Calculated properties

Compound; Space group; Case; Functional; Substitution energy [eV]
Nb3Au; Pm-3n; Li substituting for Nb, 1 in 24; HSE; 0.35